surface reaction CH2C(CH)C(CH2)O* + O* ⟶ CH2C(C)C(CH2)O* + OH* on the Ru(10-11) slab | optB88-vdW//rev-vdW-DF2 (remark: not checked against measurements) | ΔE of reaction with adsorbates at infinite separation 0.19 eV
surface reaction CH2CHCHCH2* + O* ⟶ CH2CHCCH2* + OH* on the Rh(111) slab | r2SCAN+rVV10//rev-vdW-DF2 (remark: not checked against measurements; the slab's lower magnetic state isn't used) | ΔE of reaction with adsorbates at infinite separation 0.23 eV
bare W(110), reaction AlMe2(OiPr) → AlC4H10O* + CH3* (AlMe2(OiPr) = isopropoxodimethylaluminium) at a full inhibitor layer of (dimethylamino)trimethylsilane (bound by SiMe3(NMe2) → SiC5H14N* + ½ H2; 2.0 per nm²), 1.48 nm² cell | rev-vdW-DF2//r2SCAN+rVV10 (remark: not checked against measurements; other bonds change too) | energy change of reaction from isolated reactants to adsorbed products -1.31 eV
amorphous SiO2 with an areal fluorine density of 4.1 atoms/nm², etch step (*O)2SiF2 + CF4(g) → (*O)SiF3 + *OCF3 (CF4 breaking the Si-O back bond), central Si with r(Si–F) = 1.56, 1.58 Å and r(Si–O) = 1.60, 1.61 Å before reaction, scissile bond 1.61 Å, A_cell = 1.45 nm² | r2SCAN+rVV10 (remark: not checked against measurements; an adsorbed atom ends beneath the surface; one patch of a glass that a learned potential made; one site of one small amorphous model; the surface is metastable, as it has a lower form) | reaction energy from separated reactants to product at the most favorable site found -0.02 eV
amorphous HfO2 with 6.7 OH per 100 Å² of surface, reaction O-H* + HfI4 → O-HfI3* + HI at a full inhibitor layer of acetylacetone (enol) (bound by Hacac + OH* → C5H7O2* + H2O; 3.3 per nm²), less one molecule per cell,, cell footprint 1.19 nm² | ωB97M-V//r2SCAN+rVV10 (remark: not checked against measurements; one patch of a glass that a learned potential made) | energy change of reaction from isolated reactants to adsorbed products -1.97 eV
elementary step cyclo[CH(O)CH2CH2CHCHCH]* → 1,3-CHD* + O* over Mo(110), chd: 1,3-cyclohexadiene | r2SCAN+rVV10//rev-vdW-DF2 (remark: not checked against measurements) | ΔE of reaction with adsorbates at infinite separation -1.42 eV
iodine transfer from adsorbed SiClI2 to the Si-terminated TiSi(210) surface (b < c < a setting) to form adsorbed SiClI | optB88-vdW//rev-vdW-DF2 (remark: not checked against measurements) | ΔE of reaction with adsorbates at infinite separation -0.12 eV
Cl-passivated Si(100)-2×1 with each dimer atom bonded to one Cl, reaction Cl* + B2H6 → H* + B2H5Cl, cell footprint 1.18 nm² | rev-vdW-DF2//r2SCAN+rVV10 (remark: not checked against measurements) | energy change of reaction from isolated reactants to adsorbed products 0.01 eV | energy of the separated products relative to the separated reactants 0.26 eV | desorption energy of the gaseous by-product 0.25 eV
SiHI2(ads) → SiHI(ads) + I(ads) on Si-terminated CoSi2(111) | r2SCAN+rVV10//rev-vdW-DF2 (remark: not checked against measurements) | ΔE of reaction with adsorbates at infinite separation -0.64 eV
Ir(111) with 1.0 Br per nm² on its terrace, etch step *Ir + *Br → IrBr(g) (the Ir is an adatom, and takes Br from the terrace), 1.02 nm² cell | rev-vdW-DF2//r2SCAN+rVV10 (remark: not checked against measurements; its electronic state is in doubt) | reaction energy excluding product desorption -0.37 eV | reaction energy to the most stable adsorbed product state found -0.82 eV
breakdown of CHCC already adsorbed on Al/Ni-terminated NiAl(110) into CH* and C2* | RPBE//rev-vdW-DF2 (remark: not checked against measurements) | ΔE of reaction with adsorbates at infinite separation 0.15 eV